Simulation summary

| formula | space group | method | result |
|---|---|---|---|
| Mg₂Ag₃Zn₄ | C2/m, no. 12 | DFT-r2SCAN | average Mg Bader charge 1.57 e; average Ag Bader charge -0.74 e; average Zn Bader charge -0.23 e |
| Ru₃(CO)₆Cl₆·8H₂O | P-1, no. 2 | r2SCAN+rVV10 | average Ru Bader charge 1.18 e; average H Bader charge 0.62 e; average C Bader charge 1.11 e; average O Bader charge -1.18 e; average Cl Bader charge -0.60 e |